Simulation summary

cubic magnesium monoxide (Fm-3m, no. 225), F hopping between interstitial positions, path: the lowest for long-range travel, charge -1
functional: r²SCAN
remark: not checked against measurements
migration energy ΔE$_m$: 0.83 eV
migration volume (positive if pressure raises the barrier): 2.2 Å3
minimum ∂E$_m$/∂ε$_{biax}$ over orientations, (001) plane, tensile strain positive: -290 meV/%
strain derivative of the migration barrier for biaxial strain in the (001) plane (tensile positive), maximum over orientations: 97 meV/%
smallest signed change in migration barrier per unit tensile strain over all orientations, uniaxial stress along [110]: -192 meV/%
max. dE_m/dε over orientations (uniaxial stress ∥ [110], tensile ε > 0): 46 meV/%

gas-phase reaction TiCp2Cl2 + HF → TiCp2FCl + HCl
functional: ωB97M(2)//PBE0-D3(BJ)
remark: not checked against measurements; the barrier from the reactants' complex may be much higher
single-step enthalpy barrier at 298 K from separated reactants: 43.6 kJ/mol

amorphous In-Ga-Zn oxide (In:Ga:Zn = 1:3:2), O atom (neighbours Zn at 1.95 Å (which has 4 O), Zn at 2.04 Å (4 O), In at 2.10 Å (5 O), In at 2.14 Å (6 O)), defect-free, quenched sample 2, 1 eV broadening, energy scale calibrated to ZnO's measured peak
functional: r2SCAN with half a core hole
remark: not checked against measurements; a learned potential made the glass
O K-edge absorption cross section at the 1st of 3 peaks: 0.95 Mb
peak absorption cross section at the oxygen K edge (2nd peak out of 3): 1.02 Mb
O K-edge XANES peak cross-section (peak 3 of 3): 0.95 Mb

Cu (111), bare, H2 adsorbed on a full inhibitor layer of pyrrole (bound by pyrrole → C4H4N* + ½ H2; 4.0 per nm²), slab cell with a surface area of 1.48 nm²
functional: optB88-vdW//r2SCAN+rVV10
remark: r2SCAN+rVV10 missed its lab check on layers' densities and losses
molecular adsorption energy (negative if bound): -0.09 eV

am-SiO$_2$ with a surface OH concentration of 4.1 per nm², N atom (in a molecule with no bond to the surface; bonded to 2 C and Sn; one of 3 alike) of intact adsorbed Sn(NMe2)4, adsorbate coverage of 0.69 per nm²
functional: PBEsol ΔSCF on r2SCAN+rVV10 geometries
remark: its lab check passed, but had no case like this; one small patch, and a learned potential made the glass; the surface is metastable, as it has a lower form; at best metastable, as a reacted form is lower
N 1s BE (vs. E$_{vac}$ of the adsorbate-free surface, one-point calibration to experiment): 404.21 eV

β-Si$_3$N$_4$(0001) (6.0 OH/nm², 6.0 NH/nm²), ordered monolayer of the silanetriol C18H40O3Si (O-H* + R-Si(OH)3 → O-Si(OH)2R* + H2O, R = octadecyl), grafting density 4 molecules/nm², 2 per simulation cell
functional: r2SCAN+rVV10 on rev-vdW-DF2 geometries
remark: not checked against measurements; the silanes aren't cross-linked
energy of reaction per attached molecule starting from the unfunctionalised substrate and the gas (negative if downhill): -1.81 eV

aminated monoclinic HfO$_2$(001) slab with 3.8 NH$_2$ and 3.8 OH per nm², both in bridge sites, C atom (bonded to 2 H, C and S) of intact adsorbed EtSH, adsorbate coverage of 0.95 per nm²
functional: HSE06 ΔSCF on r2SCAN+rVV10 geometries
remark: its lab check passed, but had no case like this; the surface is metastable, as it has a lower form
C 1s BE (vs. E$_{vac}$ of the adsorbate-free surface, one-point calibration to experiment): 290.74 eV

underdense amorphous InGaZnO$_4$ of density 5.24 g/cm³, O atom (bonded to 1 In, 1 Ga and 2 Zn; 2.83 Å from the defect) at an O vacancy (charge +2; the missing O was bonded to 1 In, 2 Ga and 1 Zn; nearest metals Ga at 1.9 Å, Ga at 2.0 Å, Zn at 2.1 Å, In at 2.5 Å and Zn at 3.7 Å)
functional: r²SCAN
remark: such values missed their lab check; a learned potential made the glass; includes a lasting rearrangement of the glass
oxygen-17 quadrupolar coupling C_Q: -3.67 MHz
quadrupolar asymmetry parameter η$_Q$: 0.74

4H-SiC (P63mc) with As on 2.78% of the C sites (1.3×10²¹ cm⁻³), periodic array of neutral dopants, site beside 4 Si (hexagonal), at the undoped r2SCAN lattice, site symmetry 3m, no spin-orbit coupling
functional: TASK on r2SCAN geometries
remark: not checked against measurements; another form is close in energy, and other methods may prefer it
valence band edge shift due to doping (lowest split component): -0.449 eV
share of the valence-band-edge spectral weight in the lowest split level: 12 %
shift caused by doping in the second lowest of the levels split from the top of the valence band: 0.100 eV
VBM spectral weight (second split component from the bottom): 85 %

an O vacancy near the interface of amorphous SiO2 on amorphous InGaZnO4 (model 2), 2.1 Å into the amorphous InGaZnO4 from interface 2, total charge +1, reaction: H in the O vacancy → the vacancy + H on a nearby anion
functional: r2SCAN + transition-state theory with a kT/h prefactor
remark: one path at one site in one model; an end point may not be fully relaxed; may include a change elsewhere in the stack; the reactants have a lower arrangement; not checked against measurements
log10 of the zero-point-energy-corrected forward reaction frequency in Hz (s⁻¹) at 125 °C: 0.8
log10 of the zero-point-energy-corrected forward reaction frequency in Hz (s⁻¹) at 400 °C: 6.0

wet-etch step in which HF in water breaks the Si-O bond of the SiO$_2$ cluster model Si(OSiH$_3$)$_3$-OH, 3 added explicit waters, c(etchant) = 1 mol/L, along the associative path
functional: PBE0-D3(BJ)/SMD//B3LYP-D4
remark: this method missed its lab check
ΔG(separated reactants → reactant complex) at 25 °C: 19.4 kJ/mol
relative Gibbs free energy of TS1 (Si-F bond forming and 2 H transfers, 25 °C, separated reactants set to zero): 63.7 kJ/mol
free-energy difference at 25 °C (first intermediate, an adduct, minus separated reactants): 53.2 kJ/mol
relative Gibbs energy of TS2 (2 H transfers, 25 °C, separated reactants = 0): 56.8 kJ/mol
G(INT2, adduct) − G(separated reactants) at 25 °C: 33.7 kJ/mol
relative Gibbs energy of TS3 (Si-O scission, 25 °C, separated reactants = 0): 47.1 kJ/mol

gas-phase reaction Rh(EtCp)(chd) → Rh(cyclo[CH2CHCHCHCHCH])(EtCp) + H, chd: 1,3-cyclohexadiene
functional: optB88-vdW//PBE0-D3(BJ)
remark: not checked against measurements
reaction enthalpy at 298 K: 331.3 kJ/mol

O vacancy near the interface of monoclinic-phase HfO$_2$(001) on an amorphous SiO$_2$ layer, 2.5 Å into the monoclinic HfO2 from interface 1, total charge 0, reaction: among the atoms of the O vacancy + H2, a step that breaks Hf-H and forms Hf-H and Hf-H
functional: RPBE
remark: one path at one site in one model; the path dips below its end; the products have a lower arrangement; not checked against measurements
final-state energy relative to the isolated neutral site and gas-phase H$_2$: -0.27 eV

clean Si(001)-(2×1) with a top layer of As, reaction Sb (adatom) + As (top layer) → Sb (top layer) + As (adatom) (an adatom's exchange into the top layer), lateral cell area of 2.36 nm²
functional: transition-state theory on RPBE//r2SCAN+rVV10
remark: not checked against measurements; a lower path may exist
log10 of the rate coefficient for crossing the barrier, in s⁻¹, at 400 °C: 2.1
log10 of the rate coefficient for crossing the barrier, in s⁻¹, at 600 °C: 4.6
log10 of the rate coefficient for crossing the barrier, in s⁻¹, at 800 °C: 6.1
log10 of the rate coefficient for crossing the barrier, in s⁻¹, at 1000 °C: 7.2

amorphous Y$_2$O$_3$ network, reaction Y-O + HF → Y-F + H-O of one molecule with one Y-O bond, one representative bond of length 2.25 Å between the attacked Y (bound to 6 O) and the departing O (bound to 4 Y, at 97°, 100° and 149° to the bond)
functional: PBE0-D3(BJ) on r2SCAN+rVV10 geometries
remark: a learned potential made the glass
computed band gap E$_g$ at Γ of the pristine host (no molecule present): 6.05 eV

vapor-phase oxidative addition (OA) step IrCl(CO)$_3$ + H$_2$ → IrH$_2$Cl(CO)$_3$
functional: ωB97M-V//ωB97X-D3(BJ)
remark: this method missed its lab check on transition metals' reaction enthalpies
enthalpy of reaction at 298 K: -36.9 kJ/mol
molar Gibbs energy change on reaction at 100 °C and a pressure of 1 bar: 6.9 kJ/mol
molar Gibbs energy change on reaction at 200 °C and a pressure of 1 bar: 19.2 kJ/mol
molar Gibbs energy change on reaction at 300 °C and a pressure of 1 bar: 31.7 kJ/mol
molar Gibbs energy change on reaction at 400 °C and a pressure of 1 bar: 44.2 kJ/mol